DFT results

compound & symmetry & system & method & calculated direct band gap [eV] \\
\hline
AuVF6 & R-3, no. 148 & [0001] axis strained by +3%, remaining dimensions unchanged & GW (G0W0@PBEsol) & 2.720 \\